DFT results

## tetragonal ScBN2 in P4/mmm
PBEsol results
elastic constant C33: 362.1 GPa
elastic constant C44: 113.6 GPa

## Mg6WSO12 in R-3
PET-OMAD-S (machine-learned potential) results
shear modulus (Hill average): 77.13 GPa
Young's modulus (Hill average): 197.0 GPa
elastic constant C11: 252.3 GPa
elastic constant C12: 85.17 GPa
elastic constant C13: 100.7 GPa
elastic constant C33: 246.7 GPa

## BaCa2PAs in P4mm, +0.8% biaxial strain in the (100) plane
PBE results
lattice constant c: 7.288 Å
density: 2.890 g/cm³
mean distance to the nearest neighbour: 2.884 Å
shortest distance from P to its first shell of neighbours: 2.759 Å
longest distance from P to its first shell of neighbours: 3.057 Å
strain normal to the (100) plane: -0.457 %

## gamma-Ge3N4 in Fd-3m
PBE+D3(BJ) results
volume: 10.2 Å³/atom